Compound & Case & Theory & Remark & Electron optical effective mass [m₀] & Plasma energy E$_{p}$ without background dielectric screening [eV] \\
\hline
HfS2 (P-3m1) with Br on 2.08% of the S sites (6.2×10²⁰ cm⁻³) & bulk layered crystal, periodic array of neutral dopants, at the undoped r2SCAN+rVV10 lattice, no spin-orbit coupling & LAK on r2SCAN+rVV10 geometries & the same calculation in HSE06 missed its lab check & 0.756 & 1.06 \\